{"formula": "PbFBr", "case": "sheet", "xc": "HSE03", "mean electron effective mass [electron masses]": 0.43}
{"formula": "half-Heusler TiNiGe", "case": "uniaxial strain ∥ [111]: +2.4%", "xc": "HSEsol", "mean electron effective mass [electron masses]": 0.63}